Calculated properties

Crystal & Space group & System & Theory & Result \\
\hline
B31 nickel monosilicide & - & -2% uniaxial deformation along [100] & r²SCAN & lowest optical phonon at the zone centre (negative if imaginary) 156.2 cm⁻¹ \\
orthorhombic HgBe$_3$S$_2$Se$_2$ & Pmm2, #25 & +1.6% equibiaxial strain in (001) & GGA-PBEsol & lowest optical phonon at the zone centre (negative if imaginary) 36.09 cm⁻¹; mean electronic relative permittivity 6.962; long-wavelength refractive index (mean over directions) 2.639 \\